Within GGA-PBEsol, intermetallic MnFe2Ni3 [C2/m] (biaxially strained by -1.5% in the (100) plane) is found to have a DOS within ~0.4 eV of E_F of 1.078 states/eV per atom, a spin polarization near the Fermi level of 10.93 %, a maximum site-projected spin moment of 2.451 μB, a strain energy E_s of 4.859 meV per atom and a direction-averaged in-plane stress σ_ip (positive for tension) of -5.011 GPa. Within SCAN, Pb2CGe [P3m1] is found to have a DOS within ~0.4 eV of E_F of 0.293 states/eV per atom. Ti6AlSiC4 [P-6m2] was studied in optB88-vdW, where its DOS within ~0.4 eV of E_F equals 0.322 states/eV per atom. Within LDA, Ta2Mo4CN5 [P3m1] (-2% biaxial strain in the (0001) plane) is found to have a DOS within ~0.4 eV of E_F of 0.367 states/eV per atom. TiVCo2Si2 [Pmn21] (+1.5% biaxial strain in the (001) plane) was studied in GGA-PBE, where its DOS within ~0.4 eV of E_F equals 0.824 states/eV per atom, its strain energy E_s equals 5.799 meV per atom and its direction-averaged in-plane stress σ_ip (positive for tension) equals 4.798 GPa. NbTi2Mo3N6 (niobium titanium molybdenum nitride) [P3m1] (7.5 GPa) was studied in GGA-PBEsol, where its DOS within ~0.4 eV of E_F equals 0.504 states/eV per atom. Sn2ZrMo2S10 (tin zirconium molybdenum sulfide) [P-3m1] was studied in r²SCAN, where its DOS within ~0.4 eV of E_F equals 0.307 states/eV per atom, its spin polarization near the Fermi level equals -8.02 % and its maximum site-projected spin moment equals 0.128 μB. Sn4SSeTe6 [Pm] was studied in rev-vdW-DF2, where its DOS within ~0.4 eV of E_F equals 0.557 states/eV per atom. VSe4 [C2/c] was studied in rev-vdW-DF2, where its DOS within ~0.4 eV of E_F equals 0.308 states/eV per atom. Within optB86b-vdW, Hf2CN [P2/m] is found to have a DOS within ~0.4 eV of E_F of 0.226 states/eV per atom. Within GGA-PBE, Cd3BiO8 [R-3m] (remark: doubtful) is found to have a DOS within ~0.4 eV of E_F of 1.297 states/eV per atom. Within LAK, Nb2CN [R-3m] is found to have a DOS within ~0.4 eV of E_F of 0.289 states/eV per atom. Ge5Sn7 [Cm] was studied in LDA, where its DOS within ~0.4 eV of E_F equals 0.135 states/eV per atom. Within r2SCAN+D3(BJ), Ti2SiGe [P2_1/m] (biaxially strained by +1% in the (001) plane) is found to have a DOS within ~0.4 eV of E_F of 0.419 states/eV per atom. Within r²SCAN, MgRu6As2P2 [Amm2] is found to have a DOS within ~0.4 eV of E_F of 0.573 states/eV per atom. intermetallic FePtMn6 [Cmcm] was studied in GGA-PBEsol (remark: doubtful), where its DOS within ~0.4 eV of E_F equals 0.981 states/eV per atom, its spin polarization near the Fermi level equals 3.00 % and its maximum site-projected spin moment equals 2.341 μB.